compound; symmetry; case; theory; remark; surface energy [J/m2]
Sc2FePt; P4/mmm; (110) surface, 11.2 Å film; PBEsol; -; 1.90
rhombohedral Mo2V2W; R-3m; (10-11) surface plane, film thickness 10.8 Å; r2SCAN; -; 3.42
Ag4Al3; R3m; (11-20) surface, 5.8 Å film; LDA; doubtful: it includes the strain energy of another functional's geometry; 1.29
orthorhombic Rh2Ti; Pnma; (100) surface plane, film thickness 10.5 Å; HSE12s; doubtful: it includes the strain energy of another functional's geometry; 2.65
trigonal BaPd2Sb2Zr; P-3m1; (11-20) surface plane, film thickness 6.8 Å; WC; doubtful: it includes the strain energy of another functional's geometry; 1.03
tetragonal Hf2Ir3Mg; P4/mmm; (101) surface plane, film thickness 9.0 Å; MS0; doubtful: it includes the strain energy of another functional's geometry; 2.52
tetragonal AgHfPd2; P4/mmm; (110) surface plane, film thickness 9.6 Å; N12; doubtful: it includes the strain energy of another functional's geometry; 1.48
hexagonal AlC2Hf4Te; P-6m2; (11-20) surface plane, film thickness 8.4 Å; optB88-vdW; doubtful: it includes the strain energy of another functional's geometry; 1.92
cubic Au2MnZn; Fm-3m; (110) surface plane, film thickness 6.6 Å; optPBE-vdW; doubtful: it includes the strain energy of another functional's geometry; 1.02
tetragonal Br2GeI2Rb2; I4/mmm; (100) surface plane, film thickness 13.6 Å; r²SCAN+SOC; doubtful: it includes the strain energy of another functional's geometry; 0.17
monoclinic Ir2La5Zn5; C2/m; (100) surface plane, film thickness 17.2 Å; r2SCAN; -; 0.95
monoclinic N2S2Sr5; C2/m; (110) surface plane, film thickness 13.4 Å; PET-OMat-S+D3(BJ) (machine-learned potential); -; 0.81
tetragonal Cs4O4Rh; I4/m; (100) surface plane, film thickness 8.6 Å; HSE06; not the ground state; 0.29
tetragonal AgLuTe2; P-421m; (100) surface plane, film thickness 10.3 Å; WC; doubtful: it includes the strain energy of another functional's geometry; 0.56
monoclinic BaCu4P2; C2/m; (110) surface plane, film thickness 7.6 Å; r2SCAN; -; 0.87
tetragonal CdSSe2Zn2; I-4m2; (100) surface plane, film thickness 6.0 Å; PET-MAD-S 1.6+D3(BJ) (machine-learned potential); -; 0.59
hexagonal Co3GeY2; P63/mmc; (10-10) surface plane, film thickness 9.0 Å; PET-OMat-S (machine-learned potential); -; 1.24
trigonal dimolybdenum carbide (Mo2C); P-31m; (10-10) surface plane, film thickness 4.5 Å; HSE06; doubtful: it includes the strain energy of another functional's geometry; 3.36
orthorhombic zinc oxide (ZnO); Pbca; (010) surface plane, film thickness 9.6 Å; r2SCAN; -; 0.93
monoclinic Cu4Ni3; C2/m; (100) surface plane, film thickness 5.4 Å; PBEsol+SOC; doubtful: it includes the strain energy of another functional's geometry; 2.33
trigonal Cu2HfP2; P-3m1; (0001) surface plane, film thickness 12.1 Å; vdW-DF2; doubtful: it includes the strain energy of another functional's geometry; 0.67
rhombohedral HfMgSn2; R-3m; (11-20) surface plane, film thickness 8.3 Å; PBEsol; -; 0.98
monoclinic C3Nb2Y2; C2/m; (001) surface plane, film thickness 10.9 Å; HSE06; doubtful: it includes the strain energy of another functional's geometry; 1.79
monoclinic BaN4WZr; P21/m; (100) surface plane, film thickness 10.9 Å; r²SCAN+SOC; -; 0.99